First-principles data

With r²SCAN, we obtain for nickel substituting for aluminum (Ni_{Al}) in YPd5Al2 (No. 69) (1 in 8) an energy of substitution of 2.18 eV. With DFT-LDA, we obtain for Hf2CoNiSi2Ge2 (No. 6) a density of states N(E) averaged over approximately EF ± 0.4 eV of 0.422 states/eV per atom.